Simulation summary

When the intermediate in the aqueous cleavage of the Si-C bond of SiF3-C2H5 (a cluster model of a low-k film, as made or after a plasma) by water (3 further explicit waters, in pure water, associative path; at this point: adduct) is calculated with ωB97M-V/SMD//B3LYP-D4, the Si-C Wiberg bond order (bond to the leaving group) is 0.77, the IAO atomic charge at the Si centre is 1.94 e, the partial charge on the leaving carbon from intrinsic atomic orbital analysis is -0.74 e and the bond order (Wiberg) of the new Si–O linkage is 0.38.
When the second transition state in the aqueous cleavage of the Si-C bond of Si(OH)3-C2H5 (a cluster model of a low-k film, as made or after a plasma) by HF2⁻ (3 further explicit waters, etchant at 1 mol/L, associative path; at this point: Si-C breaks and H transfer) is calculated with ωB97M-V/SMD//B3LYP-D4, the Si-C Wiberg bond order (bond to the leaving group) is 0.43, the IAO atomic charge at the Si centre is 1.86 e and the partial charge on the leaving carbon from intrinsic atomic orbital analysis is -0.71 e.